Calculated properties

r2SCAN+rVV10 run on Al3O3N (amorphous), reaction Al-N + H2 → Al-H + H-N of one molecule with one Al-N bond, at one 1.85 Å bond picked as typical, with the attacked Al bonded to 2 O and 2 N, and the leaving N to 4 Al at angles of 85°, 107° and 125° to the bond, with the molecule beside it, before it reacts (remark: a learned potential made the glass) finished: r(Al_attacked–N_leaving) = 1.87 angstrom, distance between the attacked Al and the attacking H of the molecule = 2.47 angstrom, d(H_attacking–H_transferred) = 0.75 angstrom, distance between the leaving N and the transferred H = 2.74 angstrom
r2SCAN+rVV10 run on AlN (amorphous), reaction Al-N + CH3OH → Al-OCH3 + H-N of one molecule with one Al-N bond, at one 1.9 Å bond picked for a low transition state, with the attacked Al bonded to 4 N, and the leaving N to 5 Al at angles of 85°, 96°, 104° and 133° to the bond, at the transition state (remark: a learned potential made the glass; other bonds change too; the attacked bond doesn't fully break) finished: r(Al_attacked–N_leaving) = 2.03 angstrom, r(Al_attacked–O_molecule) = 2.42 angstrom, distance between the attacking molecule's oxygen and the transferring hydrogen = 1.14 angstrom, distance between the leaving N and the transferred H = 1.34 angstrom